Simulation summary

DD-PBE0 on HSE06 geometries predicts that the Mn-Be pair (Mn_Ga–Be_i) in gallium(III) nitride (charge +2, spin 2, about Cs symmetry, nucleus: Ga with 4 N at 1.94 to 1.95 Å, 3.18 Å from the atom with the most spin, mean of 2 alike) has a ⁶⁹Ga quadrupole coupling constant of 3.64 MHz and a Voronoi atomic spin population ρ of 0.010 electrons. HSE06 predicts that the Li-S pair (Li_Ga–S_O) in β-gallia in C2/m, no. 12 (charge +1, spin 1/2, on the Ga site with 4 O at a mean 1.84 Å and the O site with 3 Ga at a mean 1.91 Å, about C1 symmetry, nucleus: Ga with 4 O at 1.81 to 1.94 Å, 2.94 Å from the atom with the most spin) (remark: this charge is never the stable one) has a ⁶⁹Ga quadrupole coupling constant of 46.9 MHz, a nuclear quadrupole coupling asymmetry η of 0.71, a Voronoi atomic spin population ρ of 0.003 electrons, a Ns↑ − Ns↓ in the atom's PAW sphere of 0.001 electrons, a site-projected net spin of p character (PAW sphere) of 0.003 electrons and an atomic d spin population ρd (PAW sphere) of 0.001 electrons.